According to r2SCAN, the Ca3TeO6(01-12) surface (space group R-3, rhombohedral) (remark: on (01−12), next to Ca and O) has an E_a(H2* dissociation, r2SCAN) of 0.22 eV, an E_FS(H2 dissociation, adjacent fragments, r²SCAN) of -0.24 eV and an E_TS for H2 dissociation in r2SCAN of -0.02 eV. According to r2SCAN+rVV10, ScInSe3 (space group Cmc21, orthorhombic) has a density ρ of 4.96 g/cm^3, an E_hull (compound itself excluded from the hull) of 29 meV atom⁻¹ and an E_coh of 4.29 eV/atom. According to r2SCAN+U, Na2MnCr2O6 (space group Cmcm, orthorhombic) has a shear elastic modulus of 62 GPa and an E of 156 GPa. At the r2SCAN level, YVO4 (space group I41/amd, tetragonal) shows a density ρ of 4.24 g/cm^3, an E_hull (compound itself excluded from the hull) of -200 meV atom⁻¹ and an E_coh of 6.65 eV/atom. Experiment gives it a density of 4.23 g/cm³ (single crystal, 300 K). At the HSE06 with spin-orbit coupling where it matters, at 300 K level, thortveitite-type In2Ge2O7 shows an electron density-of-states effective mass (HSE06) of 0.28 m_e. At the PET-MAD, on structures that it relaxed and DFT didn't level, the orthorhombic LuFeO3(121) surface (remark: on (121), with the saddle 0.12 eV below the gas) shows a dissociative adsorption barrier of gas-phase H2 (MLIP, on MLIP-relaxed structures) of 0.00 eV. At the HSE06+D3 level, ordered CuIn0.5Al0.5Se2 (space group I-4, tetragonal) shows a ΔE_f of -0.64 eV/atom. According to r2SCAN, the La2IrCu3(101) surface (space group Fmmm, orthorhombic) has a specific surface energy of 1.10 J/m2. According to HSE06 with spin-orbit coupling, Bi3OSe3 (space group P63/m, hexagonal) has a computed bandgap of 0.00 eV. According to r2SCAN, Ba2Au3Pb5 (space group Ibam, orthorhombic) has a computed bandgap of 0.00 eV. According to r2SCAN, LaNi4B (space group P6/mmm) has a shear elastic modulus of 71 GPa and an E of 186 GPa. At the r2SCAN level, the (201) surface of NiSbSe (space group P213) (no spin) shows a WF of 4.73 eV. At the r2SCAN level, LaPdSbO6 (space group P312, trigonal) shows a shear elastic modulus of 55 GPa and an E of 146 GPa. At the r2SCAN level, the SmCoGe2(131) surface (space group Cmcm, orthorhombic) (remark: on (131), nearest to Co) shows an E_a(NH3* dissociation, r2SCAN) of 0.85 eV, an E_FS(NH3 dissociation, adjacent fragments, r²SCAN) of -1.24 eV and an E_TS for NH3 dissociation in r2SCAN of -0.148 eV. At the a hydrogen-like model (on r2SCAN's band mass) level, a Na interstitial (Na(i)) in wurtzite-stannite Cu2CdSiS4 (remark: a hydrogen-like estimate) shows a donor level below the CBM (HSE06) of 0.04 eV and an ionisation energy of the defect's deepest level with respect to the nearer band edge (HSE06) of 0.04 eV. At the RPBE level, the Mn7Fe(111) surface (space group Fm-3m, cubic) (remark: relaxed again into space group I4/mmm, with a volume 12% smaller than its try's) shows an E_ads(C) from RPBE of 1.28 eV. At the r2SCAN level, the Zr6Ni2N(001) surface (space group C2/m, monoclinic) (NSP calculation) shows a specific surface energy of 1.82 J/m2. At the r2SCAN level, the neutral Nb vacancy (VNb) in SrNb2O4 (space group Pbcm, orthorhombic) shows a total magnetic moment difference (cell with one vacancy minus perfect cell) of 1 μ_B. At the DD-r2SCANH with spin-orbit coupling level, Zn3BeS4 (space group I-42m, tetragonal) shows a DD-r2SCANH minimum direct gap minus fundamental gap of 0.00 eV. At the r2SCAN level, Ca26Mg(O2)27 (space group I4/mmm, tetragonal) shows a magnetic moment of 0.00 μB per atom. At the r2SCAN+rVV10 level, Cu2TiTe3 (space group C2/m, monoclinic) shows a density ρ of 6.67 g/cm^3, an E_hull (compound itself excluded from the hull) of -30 meV atom⁻¹, an E_coh of 3.93 eV/atom and a N(E_F) of 0.05 per eV per atom. According to HSE06, CsNdO2 (space group P63/mmc, hexagonal) (remark: 4f levels left out) has a computed E_g (direct) of 4.32 eV and a computed E_g^SOC of 4.20 eV. At the r2SCAN level, Ca3UN4 (space group I4/mmm, tetragonal) shows a magnetic moment of 0.00 μB per atom. According to r2SCAN+rVV10, AgBi6S9 (space group C2/m, monoclinic) has a shear elastic modulus of 19 GPa and an E of 50 GPa. At the r2SCAN+U level, a neutral V vacancy in Al2VO4 (space group Imma) (V-rich) shows a defect formation enthalpy ΔH_f of 0.69 eV. According to HSE06 with spin-orbit coupling where it matters, averaged at 300 K, over all directions, Ag2CdSiTe4 (space group I-4) (carriers: holes) has an avg. m_h* at the HSE06 level of 0.56 m_e. According to HSEsol, TaZn8GaSi6Sb16 (space group I-4, tetragonal) (NSP calculation) has a density ρ of 5.51 g/cm^3. According to r2SCAN, the TiTa2W2Cu2(001) surface (space group I4/mmm, tetragonal) (slab: large) has a r2SCAN-calculated hydrogen adsorption energy ΔE_H of -0.602 eV. At the r2SCAN+D4 level, V2O5 (space group Pnma, orthorhombic) shows a magnetic moment of 0.00 μB per atom. At the r2SCAN level, Sc4HgS2 (space group Cmcm) shows a computed bandgap of 0.00 eV. According to r2SCAN, CaMoO3 (space group Pnma, orthorhombic) has a density ρ of 5.16 g/cm^3, an E_hull (compound itself excluded from the hull) of 35 meV atom⁻¹ and an E_coh of 5.86 eV/atom. Experiment gives CaMoO3 (Pnma) a density of 5.171 g/cm³ (perovskite type, X-ray cell volume). According to r2SCAN, the CeNi2Sn2(103) surface (space group P4/nmm, tetragonal) has a WF of 4.00 eV.